{"compound": "monoclinic V5S8", "space_group": "C2/m", "system": "substitutional lutetium impurity at the vanadium site (site 3 of 3), 1/10 substitution", "method": "HSE06 hybrid DFT", "remark": "doubtful: the cells may be in different spin or electronic states, so their differences needn't come from the stated change", "substitution energy E_sub [eV]": -3.52}
{"compound": "tetragonal MgAgCu(001) surface", "space_group": "P4/nmm", "system": "d_slab = 10.0 Å", "method": "TASK", "computed band gap [eV]": 0.00}
{"compound": "hexagonal Zr4RuAlC2", "space_group": "P-6m2", "method": "PET-OMat-S (machine-learned potential)", "remark": "without LO-TO splitting", "highest-frequency Γ mode without LO–TO splitting [1/cm]": 526}
{"compound": "tetragonal SrLaAs2O8", "space_group": "I-4", "method": "HSE06 hybrid DFT", "near-Fermi-level density of states (DOS, window half-width ≈ 0.4 eV) [states/eV per atom]": 0.608}
{"compound": "orthorhombic In5GaP6", "space_group": "C222", "system": "neutral vacancy on the phosphorus sublattice (next to 1 Ga and 3 In), supercell size: 24 atoms", "method": "DD-r2SCANH", "remark": "doubtful", "total spin magnetic moment of the cell [μB]": 0.000, "maximum spin magnetic moment on a single atom [μB]": 0.000}
{"compound": "K3NiO2", "space_group": "P42/mnm", "system": "neutral O interstitial, 24-atom cell", "method": "PBE0", "remark": "doubtful", "computed largest gap near EF [eV]": 1.874}
{"compound": "rhombohedral Sc4Ir2Si(0001) surface", "space_group": "R-3m", "system": "d_slab = 14.6 Å", "method": "r2SCAN meta-GGA", "mean nearest-neighbor separation [Å]": 2.728, "slab thickness between the outermost nuclei [Å]": 12.96, "minimum distance between any two atoms [Å]": 2.693}
{"compound": "monoclinic ordered AgIn0.5Ga0.5SeTe", "space_group": "C2", "system": "substitutional antimony impurity at the selenium site, 1/8 substitution", "method": "r2SCAN+rVV10", "total spin magnetic moment of the cell [μB]": 1, "maximum spin magnetic moment on a single atom [μB]": 0.241}